Computed values

Hf4NiSn (101) (P4/mcc, No. 124), d_slab = 6.3 Å; HSE06; calculated band gap: 0.0 eV